[LDA] hexagonal molybdenum phosphide, applied [0001]–[11-20] shear of +3%: electronic DOS in a window of about ±0.2 eV centered on the Fermi energy = 0.381 states/eV per atom, average Fermi velocity = 6.336 10⁵ m/s, orientationally averaged unscreened plasma frequency = 5.589 eV, product of resistivity and electron mean free path, averaged over directions = 11.05 10⁻¹⁶ Ω m², ΔE vs. the undeformed cell = 7.230 meV/atom, shear component of the stress tensor = 5.559 GPa
[r2SCAN] tetragonal ZnIn2SnN4 (I-4) (remark: without LO-TO splitting): highest optical phonon frequency at Γ = 623 1/cm
[HSE06] tetragonal PbInN (P4/nmm): volume per atom = 20.6 Å^3/atom
[PBEsol] tetragonal Al2Se5 (I4/m), -1% uniaxial deformation along [100]: volume per atom = 23.4 Å^3/atom